DFT results

One H2O molecule in densified amorphous SiO2 (at one cell's bottleneck, in a ring of 10 Si and 10 O atoms, centred 2.01 Å from the nearest atom of the undisturbed glass, closest contact H to O 1.87 Å) was studied in PBE0-D3(BJ) on r²SCAN+rVV10 geometries (remark: not checked against measurements; the glass is a bond-switching model; a lower path may be missing), where its Ea for permeation (highest transition state on the easiest route through the glass vs. the free gas) equals 0.61 eV and its diffusion barrier (highest point on the lowest-barrier path through the glass, relative to the lowest-energy site) equals 1.10 eV.